Simulation summary

* amorphous SiO$_{2}$ functionalized with Si-CH$_{3}$ at 4.1 groups per nm², etch step (*O)2Si(CH3)2 + H2O(g) → (*O)2Si(CH3)(OH) + CH4(g) (H2O replacing CH3), central Si with r(Si–O) = 1.64, 1.65 Å and r(Si–C) = 1.84, 1.85 Å before reaction, scissile bond 1.85 Å, A$_{cell}$ = 1.45 nm²: HSE06-D3(BJ)//r2SCAN+rVV10 with a ωB97M-V cluster correction (remark: not checked against measurements; one patch of a glass that a learned potential made; one site of one small amorphous model) reactant adsorption energy (negative if bound) -0.41 eV
* ScF$_{3}$(100) surface at its five-coordinated site, ligand transfer F* + SiBr4 → Br* + SiFBr3, which hands Br to a top Sc atom (originally bonded to 5 F), 1.62 nm² surface cell: HSE06-D3(BJ)//r2SCAN+rVV10 (remark: not checked against measurements) adsorption energy before reaction (negative if bound) -0.69 eV, reaction energy ΔE = E(separated products) − E(separated reactants) -0.48 eV, reaction energy before product desorption, relative to the separated reactants -0.95 eV, energy to desorb the gaseous product 0.47 eV
* (2 × 2) reconstruction of H-covered In$_{0.5}$Ga$_{0.5}$P(001), reaction Zn(C2H5)2(g) + H* → ZnC2H5* + C2H6(g) (exchange with a surface group; the molecule's C atom bonds to the surface group's H atom, and the rest of the molecule stays on the surface) at a surface P atom, each dimer capped by a single H, 1.28 nm² supercell: RPBE//r2SCAN+rVV10 (remark: not checked against measurements; one random arrangement of the alloy) reactant adsorption energy (negative if bound) 0.39 eV, reaction energy after byproduct desorption, relative to the separated reactants -0.76 eV, ΔE (separated reactants → adsorbed products, before desorption) -0.55 eV, energy of desorption of the volatile reaction product -0.21 eV
* InP (111)A (clean, 2x2 reconstruction), reaction GaCl3(g) → GaCl2* + Cl* (dissociative adsorption; GaCl2 goes to the P atom and Cl to the In atom) at two bonded surface atoms (bare In and bare P), 1.80 nm² surface cell: rev-vdW-DF2//r2SCAN+rVV10 (remark: not checked against measurements) adsorption energy before reaction (negative if bound) -1.87 eV, product energy referenced to the separated reactants, at the energetically preferred site found -0.36 eV
* hydroxylated monoclinic HfO$_{2}$($\bar{1}$11) surface bearing 2.3 terminal OH and 2.3 bridging OH per nm², reaction O-H* + SiH4 → O-SiH3* + H2 (first ligand exchange), 1.31 nm² supercell: RPBE//r2SCAN+rVV10 (remark: not checked against measurements) reactant adsorption energy (negative if bound) 0.66 eV, reaction energy after byproduct desorption, relative to the separated reactants -0.49 eV, ΔE$_{rxn}$ (separated reactants → separated products, best site found) -0.23 eV, ΔE (separated reactants → adsorbed products, before desorption) -0.32 eV, energy of desorption of the volatile reaction product -0.17 eV
* a-Si$_{2}$N$_{2}$O with coverages of 1.7 nm⁻² for NH$_{2}$, 3.4 nm⁻² for OH and 3.4 nm⁻² for NH, etch step (*NH)2(*O)SiF + HCl(g) → (*NH)2SiClF + *OH (HCl breaking the Si-O back bond), at the Si initially coordinated to one F (1.59 Å), one O (1.64 Å) and two N (1.69, 1.71 Å), cleavage of its 1.64 Å bond, 1.18 nm² surface cell: rev-vdW-DF2//r2SCAN+rVV10 (remark: not checked against measurements; a proton is already shared or passed in the adsorbed state; one patch of a glass that a learned potential made; one site of one small amorphous model; the surface is metastable, as it has a lower form) reactant adsorption energy (negative if bound) -0.85 eV
* Cl-terminated Ge(110), reaction Ge2H6(g) + Cl* → GeH3* + GeH3Cl(g) (exchange with a surface group; the two bonds swap partners) at a surface Ge atom, 1.36 nm² surface cell: HSE06-D3(BJ)//r2SCAN+rVV10 (remark: not checked against measurements; includes the strain of a crowded layer) adsorption energy before reaction (negative if bound) -0.32 eV, reaction energy ΔE, separated reactants → separated products, at the most favorable site found -0.44 eV
* (10$\bar{1}$4) NiCl$_{2}$, ligand transfer Cl* + CH3COOH → CH3COO* + HCl, which hands CH3COO to a top Ni atom (originally bonded to 5 Cl), 1.44 nm² surface cell: HSE06-D3(BJ)//r2SCAN+rVV10 (remark: not checked against measurements) adsorption energy before reaction (negative if bound) -0.95 eV, reaction energy ΔE = E(separated products) − E(separated reactants) 0.38 eV, reaction energy before product desorption, relative to the separated reactants 0.27 eV, energy to desorb the gaseous product 0.11 eV
* adsorbate-free InN(10$\bar{1}$0), reaction PH3(g) → PH2* + H* (dissociative adsorption; PH2 goes to the N atom and H to the In atom) at two bonded surface atoms (bare In and bare N), 1.61 nm² surface cell: rev-vdW-DF2//r2SCAN+rVV10 (remark: not checked against measurements) adsorption energy before reaction (negative if bound) -1.17 eV, ΔE$_{rxn}$ from the separated reactants to the product -1.96 eV
* otherwise H-passivated Si(001)-2×1 surface, reaction P(SiH3)3(g) → P(SiH3)2* + SiH3* (dissociative adsorption) at neighbouring atoms of two dimers in one row (bare Si and bare Si), 2.36 nm² surface cell: r2SCAN+rVV10 (remark: not checked against measurements) adsorption energy before reaction (negative if bound) -1.41 eV, ΔE$_{rxn}$ from the separated reactants to the product -2.78 eV
* β-Si3N4(0001) with 6.0 NH2 and 6.0 NH per nm², reaction N-SiH2(SiH3)* + NH3 → N-SiH2(NH2)* + SiH4 (co-reactant's ligand exchange; following N-H* + Si3H8 → N-SiH2(SiH3)* + SiH4; the grafted Si is bonded to one NH of the surface), 1.50 nm² cell: HSE06-D3(BJ)//r2SCAN+rVV10 (remark: not checked against measurements) reactant adsorption energy (negative if bound) -0.34 eV, reaction energy after byproduct desorption, relative to the separated reactants -0.42 eV, ΔE (separated reactants → adsorbed products, before desorption) -0.67 eV, energy of desorption of the volatile reaction product 0.26 eV
* clean monoclinic ZrO$_{2}$($\bar{1}$11) surface, etch step Br2(g) → Br (on 1 O) + Br (on 1 Zr) (Br2 breaking its Br-Br bond), 1.33 nm² surface cell: r2SCAN+rVV10 (remark: not checked against measurements) reactant adsorption energy (negative if bound) -0.86 eV, reaction energy ΔE$_{r}$ (product relative to isolated reactants) -0.70 eV
* amorphous InGaZnO$_{4}$ with a surface OH density of 6.9 nm⁻², reaction O-H* + In(NMe2)3 → O-In(NMe2)2* + HNMe2 (first ligand exchange), 1.16 nm² supercell: RPBE//r2SCAN+rVV10 (remark: not checked against measurements; one patch of a glass that a learned potential made) reactant adsorption energy (negative if bound) -0.08 eV, reaction energy after byproduct desorption, relative to the separated reactants -0.12 eV, ΔE$_{rxn}$ (separated reactants → separated products, best site found) -0.77 eV, ΔE (separated reactants → adsorbed products, before desorption) 0.37 eV, energy of desorption of the volatile reaction product -0.49 eV
* SnF4(001), ligand transfer F* + AlCl(CH3)2 → CH3* + AlFCl(CH3), which hands CH3 to a top Sn atom (originally bonded to 6 F), 1.65 nm² cell: RPBE//r2SCAN+rVV10 (remark: not checked against measurements) adsorption energy before reaction (negative if bound) 0.23 eV, reaction energy ΔE = E(separated products) − E(separated reactants) -1.69 eV, reaction energy before product desorption, relative to the separated reactants -1.78 eV, energy to desorb the gaseous product 0.10 eV
* hydroxylated bixbyite In2O3(111), with 3.4 bridging OH per nm², reaction O-InMe2* + O3 → O-InMe(OOOMe)* (oxidant's insertion; following O-H* + InMe3 → O-InMe2* + CH4; the grafted In is bonded to one O and one OH of the surface), 1.78 nm² cell: r2SCAN+rVV10 (remark: not checked against measurements; the surface has already gained unpaired spins) adsorption energy before reaction (negative if bound) -1.08 eV
* bare Ag(111), reaction AlMe3 → AlMe2* + Me* (dissociative adsorption), 1.15 nm² cell: rev-vdW-DF2//r2SCAN+rVV10 (remark: not checked against measurements) adsorption energy before reaction (negative if bound) -0.62 eV, ΔE$_{rxn}$ from the separated reactants to the product 0.08 eV
* GaN (0001) terminated by OH on 75% of the top Ga sites and H$_{2}$O on the other 25%, reaction O-H* + Si2Cl6 → O-Si(SiCl3)Cl2* + HCl (first ligand exchange; SiCl3 = trichlorosilyl), 1.05 nm² surface cell: HSE06-D3(BJ)//r2SCAN+rVV10 (remark: not checked against measurements; a more strongly bound state lies off this path; other bonds change too; the polar slab has an unscreened field) adsorption energy before reaction (negative if bound) -0.82 eV
* LiF(100), ligand transfer F* + B(NMe2)3 → NMe2* + BF(NMe2)2, which hands NMe2 to a top Li atom (originally bonded to 5 F), 1.18 nm² cell: rev-vdW-DF2//r2SCAN+rVV10 (remark: not checked against measurements) adsorption energy before reaction (negative if bound) -0.43 eV, energy of reaction from isolated reactants to desorbed products, with the surface in its most stable structure found 2.28 eV
* H-covered AlN(000-1), reaction GaH(g) + H* → GaH2* (insertion in a surface bond) at a surface N atom, H on three top atoms in four, 1.00 nm² cell: HSE06-D3(BJ)//r2SCAN+rVV10 (remark: not checked against measurements) adsorption energy before reaction (negative if bound) -1.63 eV, ΔE$_{rxn}$ from the separated reactants to the product -1.80 eV
* Si$_{0.5}$Ge$_{0.5}$(100)-(2×1):H (one H per dimer atom), etch step (*Ge)2(*SiH)Ge• + CH2F2(g) → (*Ge)2(*SiH)GeF + CH2F(g) (the dangling bond taking F from CH2F2), 1.22 nm² surface cell: HSE06-D3(BJ)//r2SCAN+rVV10 with a CCSD(T) cluster correction (remark: not checked against measurements; one random arrangement of the alloy) reactant adsorption energy (negative if bound) -0.17 eV, reaction energy ΔE$_{r}$ (free reactants → free products) 0.40 eV, energy of the adsorbed products relative to the separated reactants 0.18 eV, E$_{des}$ of the gaseous product 0.22 eV
* hydroxylated rutile-phase SnO$_{2}$(110) bearing 4.7 terminal and 4.7 bridging OH groups per nm², reaction O-H* + Si2Cl6 → O-Si(SiCl3)Cl2* + HCl (first ligand exchange; SiCl3 = trichlorosilyl), 1.29 nm² surface cell: RPBE//r2SCAN+rVV10 (remark: not checked against measurements; sensitive to the slab's thickness) adsorption energy before reaction (negative if bound) 0.47 eV, net reaction energy including product desorption, from separated reactants to separated products 0.52 eV, reaction energy ΔE, separated reactants → separated products, at the most favorable site found 0.35 eV, reaction energy ΔE, separated reactants → adsorbed products (before desorption) 0.86 eV, desorption energy of the volatile product -0.34 eV
* (100) HfF$_{4}$, ligand transfer F* + SiCl3(CH3) → Cl* + SiFCl2(CH3), which hands Cl to a top Hf atom (originally bonded to 6 F), 1.52 nm² surface cell: r2SCAN+rVV10 (remark: not checked against measurements) adsorption energy before reaction (negative if bound) -0.77 eV, reaction energy ΔE = E(separated products) − E(separated reactants) -0.28 eV, reaction energy before product desorption, relative to the separated reactants -0.86 eV, energy to desorb the gaseous product 0.57 eV
* hydroxylated α-Al$_{2}$O$_{3}$(0001) with 15.3 bridging OH/nm², reaction O-H* + V(NMe2)4 → O-V(NMe2)3* + HNMe2 (first ligand exchange), 1.37 nm² surface cell: r2SCAN+rVV10 (remark: not checked against measurements) adsorption energy before reaction (negative if bound) -0.81 eV, net reaction energy including product desorption, from separated reactants to separated products -0.78 eV, reaction energy ΔE, separated reactants → separated products, at the most favorable site found -0.90 eV, reaction energy ΔE, separated reactants → adsorbed products (before desorption) -1.34 eV, desorption energy of the volatile product 0.55 eV
* adsorbate-free AlSb(110), reaction Al(CH3)3(g) → Al(CH3)2* + CH3* (dissociative adsorption; Al(CH3)2 goes to the Sb atom and CH3 to the Al atom) at two bonded surface atoms (bare Al and bare Sb), 1.61 nm² surface cell: r2SCAN+rVV10 (remark: not checked against measurements) adsorption energy before reaction (negative if bound) -1.21 eV, ΔE$_{rxn}$ from the separated reactants to the product -1.38 eV
* clean Au(111), reaction CoCp(CO)2 → Co(C5H5)(CO)* + CO* (dissociative adsorption), 1.16 nm² surface cell: r2SCAN+rVV10 (remark: not checked against measurements) adsorption energy before reaction (negative if bound) -1.11 eV, ΔE$_{rxn}$ from the separated reactants to the product -0.63 eV
* 3C-SiC(001)-2×1 with the rest of the surface covered by H, reaction Al(CH3)3(g) → Al(CH3)2* + CH3* (dissociative adsorption) at the two atoms of one dimer (bare Si and bare Si), 1.52 nm² surface cell: r2SCAN+rVV10 (remark: not checked against measurements) adsorption energy before reaction (negative if bound) -1.22 eV, ΔE$_{rxn}$ from the separated reactants to the product -3.38 eV
* adsorbate-free GaSb(110), reaction Sb(CH3)3(g) → Sb(CH3)2* + CH3* (dissociative adsorption; Sb(CH3)2 goes to the Sb atom and CH3 to the Ga atom) at two bonded surface atoms (bare Ga and bare Sb), 1.58 nm² surface cell: r2SCAN+rVV10 (remark: not checked against measurements) adsorption energy before reaction (negative if bound) -1.08 eV, ΔE$_{rxn}$ from the separated reactants to the product -1.35 eV
* otherwise clean AlAs(110) surface, reaction H2(g) + CH3* → H* + CH4(g) (exchange with a surface group; the molecule's H atom bonds to the surface group's C atom, and the rest of the molecule stays on the surface) at a surface Al atom, neighbouring As site occupied by H, cell area 1.36 nm²: r2SCAN+rVV10 (remark: not checked against measurements) adsorption energy before reaction (negative if bound) -0.12 eV, net reaction energy including product desorption, from separated reactants to separated products 0.15 eV, reaction energy ΔE, separated reactants → adsorbed products (before desorption) -0.11 eV, desorption energy of the volatile product 0.26 eV
* GaAs(110) with OH on every surface Ga and H on every surface As, one per atom, reaction O-H* + Ti(NMe2)4 → O-Ti(NMe2)3* + HNMe2 (first ligand exchange), 1.35 nm² surface cell: rev-vdW-DF2//r2SCAN+rVV10 (remark: not checked against measurements) adsorption energy before reaction (negative if bound) -0.87 eV, net reaction energy including product desorption, from separated reactants to separated products -1.15 eV, reaction energy ΔE, separated reactants → separated products, at the most favorable site found -1.65 eV, reaction energy ΔE, separated reactants → adsorbed products (before desorption) -1.31 eV, desorption energy of the volatile product 0.16 eV
* fluorinated wurtzite ZnO(10-10), with 11.9 F per nm², ligand transfer F* + TaCl5 → Cl* + TaFCl4, which hands Cl to a top Zn atom (originally bonded to 4 F and 1 O), 1.34 nm² cell: r2SCAN+rVV10 (remark: not checked against measurements; the surface is metastable, as it has a lower form) adsorption energy before reaction (negative if bound) -1.80 eV, reaction energy ΔE = E(separated products) − E(separated reactants) -0.85 eV, reaction energy before product desorption, relative to the separated reactants -2.07 eV, energy to desorb the gaseous product 1.22 eV
* clean W(110), reaction MoO2Cl2 → MoOCl2* + O* (dissociative adsorption), 1.13 nm² surface cell: r2SCAN+rVV10 (remark: not checked against measurements) adsorption energy before reaction (negative if bound) -5.16 eV
* uncovered TiN(100) surface, reaction SiH2(NHtBu)2 → SiH2(NHtBu)* + NHtBu* (dissociative adsorption), 1.16 nm² surface cell: rev-vdW-DF2//r2SCAN+rVV10 (remark: not checked against measurements; its electronic state is in doubt) adsorption energy before reaction (negative if bound) -2.15 eV, ΔE$_{rxn}$ from the separated reactants to the product -1.01 eV, product energy referenced to the separated reactants, at the energetically preferred site found -1.11 eV